DFT results

Task: estimate the r2SCAN meta-GGA result for PrNiIn4 (Cmcm).
Answer: R at λ = 450 nm 60 %, R at λ = 550 nm 61 %, R at λ = 633 nm 59 % and R at λ = 650 nm 59 %